Within DFT-PBEsol, Ta2V2CrRh (space group Pm) is found to have a cell volume per atom of 14.3 Å3/atom.
Within PET-OMat-S (machine-learned potential), SrMgCu2Si2 (space group C2/m) is found to have a cell volume per atom of 18.5 Å3/atom.
Ca1 Ge1 Hg1 (space group P4/nmm) was studied in SG4, where its cell volume per atom equals 23.4 Å3/atom.
Co1 Si1 Zr1 (space group Pnma) was studied in DFT-r2SCAN, where its cell volume per atom equals 14.6 Å3/atom.
Mo2 Ta2 W1 (space group Fmm2) was studied in r2SCAN+SOC, where its cell volume per atom equals 16.5 Å3/atom.
Al3 Au4 (space group Fmmm) was studied in DFT-r2SCAN, where its cell volume per atom equals 16.5 Å3/atom.
Within PET-MAD-S 1.6 (machine-learned potential), Cu1 Pt1 Ta1 Zn1 (space group F-43m) is found to have a cell volume per atom of 14.8 Å3/atom.
Bi1 Ca2 N1 Zn1 (space group P2_1/m) was studied in DFT-PBEsol, where its cell volume per atom equals 22.0 Å3/atom.
Within DFT-r2SCAN, Ga2 P1 Zr6 (space group P-62m) is found to have a cell volume per atom of 20.0 Å3/atom.
Within MACE-MPA-0 (machine-learned potential), O4 Pt1 Sn1 (space group I4_1md) is found to have a cell volume per atom of 12.0 Å3/atom.
Within DFT-PBEsol, O9 Pb3 Sn1 Ti1 Zr1 (space group Cm) is found to have a cell volume per atom of 13.6 Å3/atom.
H1 K1 Sn1 (space group P2_1/m) was studied in DFT-HSE06, where its cell volume per atom equals 28.0 Å3/atom.